Simulation summary

When Al substituting for Si (site 3 of 3) in La2MnIr3Si4 in C222 (1 in 12) is calculated with MACE-MPA-0 (machine-learned potential), the substitution energy is 0.71 eV. When the (11-20) surface of Mg2Cd3S4Se in R3m (6.2 Å film) is calculated with HSE12s, the valence band maximum below the vacuum level is 6.57 eV. When a (100)-oriented film of VCo4Ga3 (roughly 8 Å in thickness, a {110} face of the cubic parent, outermost cobalt substituted with copper) is calculated with r2SCAN, the total magnetic moment per atom is 0.30 μB/atom. We ran r2SCAN on a neutral O-site vacancy (site 2 of 3) in RhAgP2O8 in C2/m, No. 12 (36-atom simulation cell, with respect to the elemental phases) (remark: doubtful: it includes the strain energy of another functional's geometry) and found that its formation enthalpy is 2.86 eV. When Ag2Zn2TeO6 in C2/m, No. 12 is calculated with r2SCAN, the directional harmonic mean hole mass ⟨1/mh*⟩⁻¹ is 1.648 m_0. When Ni7RhAl8 in Cmmm (middle pair) is calculated with PBEsol, the average DOS within approximately ±0.4 eV of the Fermi level is 0.450 states/eV per atom and the defect–defect interaction energy (negative if attractive) is 0.005 eV. We ran r2SCAN on Ti substituting for vanadium (site 2 of 2) in ordered VW0.5Mo0.5Si4 in P2/m, No. 10 (1-in-4 replacement) and found that its average DOS within approximately ±0.4 eV of the Fermi level is 0.305 states/eV per atom. We ran r²SCAN-L on Ga substituting for In (site 6 of 7) in In7P2As2Sb3 in R3m, No. 160 (3.57% Ga doping) and found that its calculated energy of the lowest unoccupied state relative to the highest occupied state is 0.000 eV.